First-principles data

baddeleyite (zirconium(IV) oxide), point defect Co_Zr, charge +2, spin 5/2, about C1 symmetry, nucleus: Zr with 7 O at 2.02 to 2.28 Å, 3.93 Å from the atom with the most spin by DFT-HSE06 (remark: a lower, rearranged state exists; the ground state is unsure) → net spin within the atom's Voronoi cell -0.021 electrons, spin-up minus spin-down s occupation in the atom's PAW sphere -0.004 electrons, local p-channel spin population (PAW-sphere projection) -0.001 electrons, d contribution to the site's PAW-sphere spin magnetisation -0.016 electrons
NiAl (Pm-3m), Ca migration by the vacancy mechanism, starting from Ca on Ni's site and a vacancy of Ni, whose lowest pair has Ca moved to Al's site by DFT-r2SCAN → magnetic moment of the calcium atom in the minimum-energy configuration 0 μ_B, defect-induced volume change upon relaxation, lowest-energy state 15.3 Å³, minimum Ca-Ni distance in the ground state 2.58 Å, minimum Ca-Al distance in the ground state 2.80 Å
reaction Ti(N(CH3)2)3(Cp)* → Ti(CH3NCH2)(N(CH3)2)2(Cp)* + H* on Si-terminated C54-TiSi2(111) precovered with 3.3 N(CH3)2 per nm², in-plane cell area 1.82 nm² by harmonic transition-state theory on RPBE//rev-vdW-DF2 (remark: the surface itself rearranges; may be too fast, as any rise to the separated fragments isn't counted) → log₁₀ of the reaction probability per gas-surface collision at 300 °C, without blocking by the layer -24.5
sapphire (aluminum(III) oxide), Y_Al–V_O complex, charge +2, atom: O with 3 Al at 1.78 to 1.94 Å and 1 Y at 2.18 Å, 1.8 Å from the defect by r2SCAN ΔSCF (remark: such values missed their lab check) → change in oxygen 1s binding energy from its perfect-crystal value 0.79 eV, initial-state contribution to the O 1s core-level shift relative to the perfect crystal 0.78 eV, final-state contribution to the O 1s core-level shift relative to the perfect crystal 0.01 eV
unsupported 6-cation-layer (100) slab cleaved from ferroelectric o-HfO2 (Pca21), polar axis c, bare 1×2 supercell (51 Å²), 1 Ca_Hf and 1 V_O in the middle layers by one-shot HSE06 on r2SCAN+rVV10 orbitals and geometries (remark: not checked against measurements; the doped film is only metastable; the k-mesh can miss a band edge) → E_vac − E_VBM at the surface with the higher E_vac 8.45 eV, ionization potential (IP) at the face with the lower vacuum level 7.92 eV, electron affinity of the surface with the higher vacuum level 3.39 eV, electron affinity (E_vac − EC), lower-E_vac surface 2.86 eV, calculated VBM–CBM gap (counting any surface states) 5.06 eV
N2H4* dissociation to 2 NH2* on Mo(321) pre-covered with 10.8 F atoms/nm², in-plane cell area 1.11 nm² by rev-vdW-DF2 (remark: this method missed its lab check on clean surfaces' barriers; the layer rearranges into a higher form than its reference, and a lower one may exist) → intrinsic activation energy of the surface step, from the adsorbed reactant 0.76 eV
reactant complex of the gas-phase abstraction Ni(dmap)2 + CH3 → Ni(CH3N(CH3)CHCH(CH3)O)(dmap) + CH4, doublet; dmap: 1-dimethylamino-2-propoxide by ωB97M-V//ωB97X-D3(BJ) (remark: not checked against measurements) → ΔH_298 with respect to the isolated reactants -11.2 kJ mol⁻¹
wurtzite gallium mononitride, As_N–V_Ga complex, charge -3, atom: N with 3 Ga at 1.84 to 1.86 Å, 2.2 Å from the defect by r2SCAN ΔSCF (remark: such values missed their lab check) → change in nitrogen 1s binding energy from its perfect-crystal value -2.56 eV, initial-state contribution to the N 1s core-level shift relative to the perfect crystal -2.54 eV, final-state contribution to the N 1s core-level shift relative to the perfect crystal -0.02 eV
interstitial O near the a-Al2O3/a-SiO2 interface, 0.7 Å from interface 2 in the amorphous SiO2 layer, with 1 Al and 1 Si nearest neighbors at charge +1 versus 1 Al and 1 Si at charge -2 by DFT-HSE06 (remark: one site in one model; the defect moves or rebonds away from this site; its depth differs with its charge) → net spin magnetic moment in charge state -1 1 μ_B, shortest bond length of the O atom, to Si, charge state -1 1.614 Å, intrinsic atomic orbital (IAO) partial charge of O in charge state -1 -0.76 e, largest atomic Hirshfeld spin population, on O, charge state -1 0.53 μ_B
reaction Ta(cyclo[CCHCHCHCH])(CO)4* → Ta(CO)4* + cyclo[CCHCHCHCH]* on N-terminated ε-TaN(10-11) by r2SCAN+rVV10//rev-vdW-DF2 (remark: the same calculation in rev-vdW-DF2 missed its lab check; an adsorbate's ring lies on the surface, and has nearly left its metal) → intrinsic activation energy of the surface step, from the adsorbed reactant 0.50 eV
elementary step SiH2I2* → SiHI2* + H* on the Si termination of TaSi2(10-12) at 6.5 nm⁻² I precoverage, in-plane cell area 1.53 nm² by r2SCAN+rVV10//rev-vdW-DF2 (remark: the same calculation in rev-vdW-DF2 missed its lab check on clean surfaces' barriers; the barrier may be far too high, as the path may not begin at the reactant's lowest pose; the surface itself rearranges; the search may have missed a lower arrangement of the layer; a lower path, on which other bonds change too, may exist; any barrier to entering the layer is left out) → energy of the activated complex relative to the reactant in the gas phase 1.94 eV
4H-SiC (P63mc), C on Si's site next to Mg on Si's site, 4H polytype, charge +1, spin 3/2, on the hexagonal site of Si and the quasi-cubic site of Si, about Cs symmetry, nucleus: Si with 4 C at 1.85 to 1.89 Å, 4.48 Å from the atom with the most spin, mean of 2 alike by DFT-HSE06 → net spin within the atom's Voronoi cell 0.004 electrons, spin-up minus spin-down s occupation in the atom's PAW sphere -0.003 electrons, local p-channel spin population (PAW-sphere projection) -0.002 electrons, d contribution to the site's PAW-sphere spin magnetisation 0.009 electrons
polar orthorhombic hafnium(IV) oxide (Pca21), F_O–La_Hf complex, most stable configuration of each charge state by DFT-HSE06 (remark: not checked against measurements) → lowest diagonal component of the elastic dipole tensor in its principal axes, for charge state -2 and a Fermi level at the valence band edge (positive if it swells the crystal) 15.9 eV, middle principal elastic dipole moment at charge -2, Fermi level at VBM (sign convention: positive expands the crystal) 19.2 eV, largest principal value of the elastic dipole tensor in charge state -2 with the Fermi level at the VBM (positive for lattice expansion) 32.8 eV
zircon (ZrSiO4), F_O–P_Si complex, charge +1, spin 1/2, about Cs symmetry, nucleus: P with 3 O at 1.54 Å, part of the defect and with the most spin by PBEsol on HSE06 geometries (remark: this charge is never the stable one; the isotropic part lacks core polarization; in a test radical the isotropic part was over 25% off the all-electron value) → isotropic ³¹P hyperfine coupling constant 2296 MHz, anisotropic part of the ³¹P hyperfine tensor, (A∥ − a_iso)/2 149 MHz
TiN (titanium(III) nitride) (Fm-3m), point defect Ca_Ti, rich limits from the elemental reference phases or the onset of spontaneous vacancy formation, neglecting secondary compound phases by optB86b-vdW on r2SCAN geometries (remark: not checked against measurements) → solution energy of Ca under Ti-rich conditions, relative to bulk Ca 1.23 eV, solution energy of Ca under N-rich conditions, relative to bulk Ca -1.29 eV
single Cu adatom at a close-packed step of Au(100) by transition-state theory on r2SCAN+rVV10 (remark: this method missed its lab check on barriers; the prefactor is assumed, and may be tenfold off) → step-edge exchange rate per path for adatom descent at 25 °C 150000 s⁻¹, step-edge exchange rate per path for adatom descent at 100 °C 4.7e+06 s⁻¹, step-edge exchange rate per path for adatom descent at 250 °C 2.4e+08 s⁻¹, step-edge exchange rate per path for adatom descent at 400 °C 2.1e+09 s⁻¹
HfZrO4 (hafnium zirconate) (Pc), N_O–Ti_Hf complex, polar orthorhombic phase, Hf and Zr in alternate (001) planes, charge +3, at a 3-fold site of O, C1 symmetry, local vibrational mode: the only one by DFT-r2SCAN (remark: its lab check passed, but had no case like this) → harmonic ¹⁴N → ¹⁵N isotope shift for the defect N atom -18.8 1/cm
amorphous Ru70Ta30 with one Ru atom replaced by Bi, sample mean, one value per site by RPBE on r2SCAN geometries (remark: not checked against measurements; a learned potential made the glass) → formation energy of the substitutional atom, bulk Bi and Ru references 2.00 eV
beta-gallium sesquioxide (C2/m), F_O–Fe_Ga complex, charge +1, spin 5/2, on the O site with 3 Ga at a mean 1.91 Å and the Ga site with 6 O at a mean 2.00 Å, about C1 symmetry, nucleus: O with 3 Ga at 1.87 to 2.14 Å and 1 Fe at 2.02 Å, 2.02 Å from the atom with the most spin by DFT-HSE06 → local p-channel spin population (PAW-sphere projection) 0.075 electrons
Ti(0001) (clean surface), surface Ti atom (bonded to 9 Ti, and to O of the adsorbate; level with the adsorbate-free surface's top heavy atom; one of 2 alike) beside the adsorbed product of the step H2O → OH* + H* (H2O dissociates at a bond to H), adsorbed at an areal density of 0.84/nm² by r2SCAN on r2SCAN+rVV10 geometries (remark: the product may have lower forms) → Ti Bader charge (ground state) 0.09 e, final-state Bader charge of Ti, including the core-hole charge -0.51 e
indium zinc oxide (amorphous, 1 In per 5 Zn), O atom (bonded to 4 Zn; 3.28 Å from the defect) at interstitial H (charge -1; as H on metal; nearest metals Zn at 1.7 Å, In at 1.9 Å, Zn at 2.7 Å, Zn at 2.8 Å and Zn at 3.0 Å) by DFT-r2SCAN (remark: not checked against measurements; a learned potential made the glass; usually not the lowest form at this charge; includes a lasting rearrangement of the glass; without the cell's charged background, about 0.2 eV higher per unit of positive charge; with the core hole its sign may differ) → initial-state chemical shift of the O 1s binding energy from its mean in the defect-free film 0.08 eV, O 1s binding energy shift in the initial-state approximation, relative to the same atom without the defect 0.17 eV
HfSiO4 (hafnium(IV) silicate) (I41/amd), point defect Co_Hf, charge +1, spin 3, about C1 symmetry, nucleus: O with 1 Si at 1.67 Å and 1 Hf at 2.15 Å, 2.86 Å from the atom with the most spin by DFT-HSE06 (remark: a lower, rearranged state exists; the ground state is unsure) → ¹⁷O principal hyperfine coupling constant (smallest in magnitude) 10.9 MHz, principal component of A(¹⁷O) with the second-largest magnitude 11.6 MHz, ¹⁷O principal hyperfine coupling constant (largest in magnitude) -46.7 MHz, core-polarization contribution to the ¹⁷O isotropic hyperfine coupling constant 16.2 MHz
Cl/Ge(100) at a coverage of 9.4 nm⁻² (substrate initially bare with p(2×2) buckled dimers), recoil ejection of GeCl3 from the surface, single 2.729 eV recoil event, entire GeCl3 fragment knocked perpendicularly away from the surface, initially held by 1 Ge–Ge bond with its Ge atom 1.39 Å lower than the highest atom, lateral cell area 1.28 nm², 0 K by r2SCAN molecular dynamics (remark: may be off, as the trajectory didn't conserve energy well) → backward pull on the GeCl3 unit 34.08 fs into the trajectory 1.49 eV/Å, backward pull on the GeCl3 unit 69.81 fs into the trajectory 1.51 eV/Å, backward pull on the GeCl3 unit 114.46 fs into the trajectory 1.34 eV/Å, backward pull on the GeCl3 unit 185.91 fs into the trajectory 0.62 eV/Å, backward pull on the GeCl3 unit 315.41 fs into the trajectory 0.24 eV/Å
reaction AlCpI* → Al(Cp)* + I* on Al/Ir-terminated IrAl(110) by harmonic transition-state theory on optB88-vdW//rev-vdW-DF2 (remark: the same calculation in rev-vdW-DF2 missed its lab check on barriers; an adsorbate's ring lies on the surface, and has nearly left its metal; the saddle has no imaginary mode on a rigid slab; close to its periodic image, so may depend on the cell's size) → log10 of the forward rate coefficient in s⁻¹ at 200 °C 4.9, log10 of the forward rate coefficient in s⁻¹ at 300 °C 6.2, log10 of the forward rate coefficient in s⁻¹ at 400 °C 7.1